First-principles data

According to DFT-PBEsol, the band of the antisymmetric Si-O stretch of O bonded to C and Si (mixed with the O-C stretch of CH3 bonded to O; one mode per cell) at the reacting site after the step O-H* + SiPh(OMe)3 → O-SiPh(OMe)2* + MeOH on amorphous SiO2 with 4.1 OH per nm² (1.5 nm² cell) (remark: not checked against measurements; one small patch, and a learned potential made the glass; the product may have lower forms; rough, from few k-points) has an in-plane infrared intensity Ix + Iy per cell of 180 km/mol.
According to rev-vdW-DF2, the band of the rock of GeH3 bonded to Si (mixed with the motion of the slab's own bonds; 4 modes per cell) at the reacting site after the step Ge2H6(g) → GeH3* + GeH3* (at an adatom and the nearest rest atom (bare Si and bare Si)) on clean Si(111)-2 × 2 bearing adatoms (1.5 nm² supercell) (remark: not checked against measurements; the product may have lower forms) has an out-of-plane IR intensity per cell of 0.0 km/mol.
According to DFT-PBEsol, the band of the scissor of NH2 bonded to Si (3 modes per cell) at the reacting site before the step N-H* + Hf(NMe2)4 → N-Hf(NMe2)3* + HNMe2 on amorphous Si3N4 at surface coverages of 4.3 nm⁻² for NH2 and 4.3 nm⁻² for NH (1.2 nm² supercell) (remark: not checked against measurements; one small patch, and a learned potential made the glass; rough, from few k-points) has an in-plane infrared intensity Ix + Iy per cell of 76 km/mol.
At the rev-vdW-DF2 level, the band of the bend of OH bonded to two Zn (mixed with the bend of OH bonded to Ga; the higher in wavenumber of 2 such; one mode per cell) at the reacting site after the step O-H* + O-ZnEt* → (O)2Zn* + C2H6 (earlier: ZnEt2 binds at O-H and loses Et as C2H6) on a-InGaZnO4 with 6.9 surface OH sites per nm² (1.2 nm² supercell) (remark: not checked against measurements; one small patch, and a learned potential made the glass; the product may have lower forms) shows an out-of-plane IR intensity per cell of 2.0 km/mol.